Computed values

DFT-LDA gives Nb₂AlMo in Fm-3m a DOS near EF (about ±0.4 eV) of 0.906 states/eV per atom.